With DFT-LDA, we obtain for orthorhombic Cr3GeC (space group Cmcm) a N(E) within ~0.4 eV of EF of 1.027 states/eV per atom, a spin polarisation near the Fermi level of 4.83 % and a maximum spin magnetic moment on a single atom of 0.834 μB.
With MACE-MPA-0 (machine-learned potential), we obtain for ZrNi3Zn2 (space group P-3m1) a lowest optical phonon frequency at Γ (imaginary shown as negative) of 50.99 cm-1.
Calculations on a (101)-oriented tetragonal Cr2LaP2 surface (space group I4/mmm) (thickness t = 7.1 Å) with PBEsol+DMFT yield a largest paramagnetic-state d-shell local moment at long times of 3.327 μB and a maximum instantaneous local moment of a d shell of 3.592 μB.
Calculations on the point defect Cl(Te) in tetragonal Pd5ScTe (space group P4/mmm) (sublattice concentration 1/4) with HSE12s yield a N(E) within ~0.4 eV of EF of 0.281 states/eV per atom.
Calculations on trigonal Zn6IrCa2 (space group P-3m1) with DFT (PBEsol) (remark: doubtful) yield a N(E) within ~0.2 eV of EF of 0.332 states/eV per atom.
Calculations on a (101)-oriented tetragonal Bi2Ti surface (space group I4/mcm) (thickness t = 11.2 Å) with optB86b-vdW yield a N(E) within ~0.2 eV of EF of 0.743 states/eV per atom.
Calculations on a (100)-oriented tetragonal RhMoZr6 surface (space group I4/mmm) (thickness t = 7.0 Å) with r2SCAN+D3(BJ)-ATM yield a surface formation energy of 1.86 J m⁻².
Calculations on rhombohedral Bi6O8S (space group R-3) with MACE-MPA-0 (machine-learned potential) yield an enthalpy of formation of -1.26 eV/atom.
Calculations on the (10-10) surface of MgYAl (space group P63/mmc) (4.4 Å film) with r2SCAN+SOC (remark: doubtful: it includes the strain energy of another functional's geometry) yield a surface formation energy of 1.40 J m⁻².
Calculations on neutral antisite vanadium on the Sr sublattice in monoclinic VAgSrO4 (space group P21/m) (supercell of 28 atoms) with HSE06 hybrid DFT (remark: doubtful: the moment doesn't fit the electron count, so bands are partly filled on this k-mesh) yield a calculated maximum bandgap in the neighbourhood of the Fermi energy of 1.407 eV, a calculated gap between the highest occupied and lowest unoccupied levels of 0.000 eV, a net spin magnetic moment per cell of 2 μB and a maximum spin magnetic moment on a single atom of 1.433 μB.
With DFT (PBEsol), we obtain for the (10-10) surface of Fe5Sn (space group P-3m1) (3.5 Å film) (remark: doubtful) a spin polarisation near the Fermi level of -43.44 %.
With r2SCAN+rVV10, we obtain for the (100) surface of VSiSb (space group P4/nmm) (5.3 Å film) a workfunction of 4.44 eV.
Calculations on a (10-10)-oriented rhombohedral TaCaN2 surface (space group R-3m) (thickness t = 5.4 Å) with r2SCAN meta-GGA yield a workfunction of 3.74 eV.
Calculations on the (110) surface of Zr4TiN5 (space group I4/m) (5.0 Å film) with DFT (PBEsol) yield a surface formation energy of 2.42 J m⁻².
With SevenNet-0 (machine-learned potential), we obtain for Sr4CdCuP2As2 (space group Cm) an enthalpy of formation of -0.89 eV/atom.
With DFT (PBEsol), we obtain for cubic Sn2Pd (space group Fm-3m) (remark: doubtful) a N(E) within ~0.4 eV of EF of 0.398 states/eV per atom.